DFT results

At the r²SCAN on r²SCAN+rVV10 geometries level, a free-standing (110) film of 3 cation layers cut from rock salt (Fm-3m) GaN (bare) (remark: not checked against measurements; unsure, as the film's gap is nearly or fully closed in r2SCAN+rVV10) shows a surface energy (mean of both faces) of 2.37 J/m2, an energy relative to the bulk wurtzite (P63mc) phase of 2167.3 meV per cation and a magnitude of the difference between its faces' vacuum levels of 0.00 eV.